Calculated properties

## RbNaMg2P2 in #99
SG4 results
bulk modulus B: 25 GPa

## B2NP in #115
PET-OMat-S (machine-learned potential) results
remark: without LO-TO splitting
top zone-centre optical mode: 942 cm-1